According to HSE06 (relaxed in HSE06), amorphous gallium zinc oxide (2:1 Ga:Zn) with one O replaced by N (at an O site originally bonded to Ga at 1.80 Å, Ga at 1.84 Å, Zn at 2.13 Å) (remark: a learned potential made the glass; not checked against measurements, and a related check on crystals missed; one site in one model) has a reaction energy for filling the oxygen vacancy with ½N<sub>2</sub> (charge state 0 → -1, Fermi level at the CBM, negative if favorable) of 0.04 eV and a reaction energy for filling the oxygen vacancy with ½N<sub>2</sub> (charge state +2 → -1, Fermi level at the CBM, negative if favorable) of -0.95 eV.
At the rev-vdW-DF2 level, CH<sub>3</sub>OH adsorbed on the (0001) surface of ruthenium precovered with 1.3 dmbd per nm² (1.59 nm² cell, dmbd: 2,3-dimethylbutadiene) shows a sum of net atomic Bader charges over the adsorbate of -0.01 e, a ΔΦ (after minus before adsorption) of -0.29 eV and a maximum harmonic vibrational wavenumber of the adsorbate of 3453 cm^-1.